Calculations on the band of the antisymmetric C-H stretch of CH3 bonded to C (2 modes per cell) at the reacting site after the step N-H* + Si(nPr)Cl3 → N-Si(nPr)Cl2* + HCl on β-Si3N4(0001) with 6.0 NH2 and 6.0 NH per nm² (1.5 nm² cell) with DFT-PBEsol (remark: the product may have lower forms) yield a mean length of the stretching bonds of 1.104 Å.
With harmonic transition-state theory on rev-vdW-DF2, we obtain for the reaction Si2H6* + Br* → SiH3SiH2* + HBr* on Si-terminated ZrSi2(021) (axes c < a < b) (remark: this method missed its lab check on barriers; probably too high; only an estimate, as no saddle converged) a log10 of the backward rate constant in s⁻¹ (300 °C, per site at unit coverages) of 11.0.
Calculations on a substitutional fluorine impurity (F_O) in amorphous In-Ga-Zn-O of composition In:Ga:Zn = 10:1:1 (charge -1, as a fluoride ion, with two electrons trapped near it, with F bonded to In at 2.19 Å, In at 2.23 Å, In at 2.37 Å) with DFT-r2SCAN (remark: a learned potential made the glass; in a larger cell the conduction band may take its electrons) yield a highest harmonic wavenumber of the defect's atoms, with the host held of 351 cm-1 and a Bader charge of that F of -0.80 e.
Calculations on MoCl5 adsorbed on a full inhibitor layer of acetylacetone (enol) (bound by Hacac + OH* → C5H7O2* + H2O; 3.0 per nm²), less one molecule per cell, on hydroxylated monoclinic ZrO2(-111), with 4.5 bridging OH per nm² (1.33 nm² cell) with transition-state theory on HSE06-D3(BJ)//r2SCAN+rVV10 (remark: not checked against measurements; the reference layer relaxed to a lower form; with estimated vibrations) yield a Arrhenius activation energy of molecular desorption (400 °C) of 0.71 eV, a log10 of the rate constant of molecular desorption in s⁻¹ (250 °C) of 9.7, a log10 of the rate constant of molecular desorption in s⁻¹ (400 °C) of 11.3 and a log10 of the rate constant of molecular desorption in s⁻¹ (550 °C) of 12.2.